## CsRbCdPb [Ama2, orthorhombic]
HSE06 results
ΔEf: -0.20 eV atom⁻¹

## K2TiBrCl5 [I4mm, tetragonal]
SOGGA results
ΔEf: -1.77 eV atom⁻¹

## MoBr2Cl2 [C2/m, monoclinic]
MS2 results
remark: doubtful: it includes the strain energy of another functional's geometry
ΔEf: -0.76 eV atom⁻¹

## Zr6AlO [R-3]
HSE06 results
remark: doubtful: it includes the strain energy of another functional's geometry
ΔEf: -0.80 eV atom⁻¹

## Sb3As5Se12 [Pm]
PET-OMat-S+D3(BJ) (machine-learned potential) results
ΔEf: -0.15 eV atom⁻¹

## Fe5CoPd2Pt2 [Pmm2, orthorhombic]
PET-OMat-S (machine-learned potential) results
ΔEf: -0.10 eV atom⁻¹

## InSnBi [F-43m]
SG4 results
remark: doubtful: it includes the strain energy of another functional's geometry
ΔEf: 0.09 eV atom⁻¹

## Mo2VS3Se3 [Cm, monoclinic], two-dimensional (2D) nanosheet, layer number N = 1
r2SCAN+D3(BJ) results
ΔEf: -0.81 eV atom⁻¹

## Nb3Co4Ge4 [Immm, orthorhombic]
r²SCAN results
ΔEf: -0.31 eV atom⁻¹

## W2Mo4AlGa [Pmmm, orthorhombic]
PBEsol results
ΔEf: -0.16 eV atom⁻¹

## BaYCuSe3 [P21/m]
PET-OMat-S (machine-learned potential) results
ΔEf: -1.57 eV atom⁻¹

## Ag4TeSe3S2 [Cm, monoclinic]
PBEsol results
ΔEf: 0.01 eV atom⁻¹

## KNaPH [P3m1, trigonal]
MACE-MPA-0 (machine-learned potential) results
ΔEf: -0.36 eV atom⁻¹

## Zr2SSe3 [P-1, triclinic]
r2SCAN+D3(BJ) results
remark: doubtful: it includes the strain energy of another functional's geometry
ΔEf: -1.65 eV atom⁻¹

## Mg2C [Fm-3m]
HSE06 results
ΔEf: 0.21 eV atom⁻¹

## Ca6S2OCl6 [P-31m, trigonal]
PBEsol+D3 results
ΔEf: -2.62 eV atom⁻¹

## Y2Pd2Ga [P4/mbm]
PBEsol results
ΔEf: -0.83 eV atom⁻¹

## CuGe [P6_3/mmc, hexagonal]
PET-OMAD-S (machine-learned potential) results
ΔEf: 0.03 eV atom⁻¹

## molybdenum diarsenide (MoAs2) [Cmc2_1, orthorhombic]
r2SCAN+SOC results
remark: doubtful: it includes the strain energy of another functional's geometry
ΔEf: -0.25 eV atom⁻¹

## Sr3SnGe2F18 [Immm, orthorhombic]
PBEsol results
ΔEf: -3.08 eV atom⁻¹

## La4Ni8AgAuSb6 [I-42m, tetragonal]
MACE-MPA-0 (machine-learned potential) results
ΔEf: -0.64 eV atom⁻¹

## NaRhS2 [P-3m1, trigonal]
LDA results
remark: doubtful: it includes the strain energy of another functional's geometry
ΔEf: -0.90 eV atom⁻¹

## Sc5CuS8 [F-43m, cubic]
PBEsol results
ΔEf: -1.76 eV atom⁻¹

## W3MoCr2 [P4/mmm, tetragonal]
LDA results
remark: doubtful: it includes the strain energy of another functional's geometry
ΔEf: 0.07 eV atom⁻¹

## Sc8Au6InSn [C2/m, monoclinic]
mBEEF results
remark: doubtful: it includes the strain energy of another functional's geometry
ΔEf: -0.90 eV atom⁻¹

## Li2ScInTe4 [Fdd2]
r2SCAN+rVV10 results
remark: doubtful: it includes the strain energy of another functional's geometry
ΔEf: -0.99 eV atom⁻¹

## Sr2AuAsO6 [C2/m, monoclinic]
HSE06 results
ΔEf: -1.74 eV atom⁻¹

## TiSn2S6 [P-31m]
r2SCAN+rVV10 results
remark: doubtful: it includes the strain energy of another functional's geometry
ΔEf: -0.85 eV atom⁻¹

## Sn6Te4Se [C2, monoclinic]
PBEsol results
ΔEf: -0.18 eV atom⁻¹

## WPtNi [I4mm]
LDA results
remark: doubtful: it includes the strain energy of another functional's geometry
ΔEf: -0.16 eV atom⁻¹

## Sr2AuIn3 [Cm, monoclinic]
r²SCAN results
ΔEf: -0.66 eV atom⁻¹

## Al2SeSTe [Cc, monoclinic]
r2SCAN+D3(BJ) results
remark: doubtful: it includes the strain energy of another functional's geometry
ΔEf: -0.96 eV atom⁻¹